Simulation summary

crystal & symmetry & system & method & remark & isotropic ¹³⁹La hyperfine coupling a [MHz] & axial ¹³⁹La hyperfine coupling b (A∥ = a + 2b) [MHz] \\
\hline
hexagonal lanthanum oxide & P-3m1 & complex of an O vacancy and N at the O position, charge 0, spin 1/2, on the O site with 6 La at a mean 2.73 Å and the O site with 4 La at a mean 2.39 Å, about Cs symmetry, nucleus: La with 6 O at 2.30 to 2.73 Å, with the most spin & PBEsol on HSE06 geometries & the isotropic part lacks core polarization & 154 & 22.6 \\